Simulation summary

When Sn$_2$GeSi [No. 122] is calculated with r2SCAN's bands and phonons, by Fröhlich's formula, the Fröhlich polaron coupling constant for the carrier type with stronger coupling, using phonons from r2SCAN is 0.0.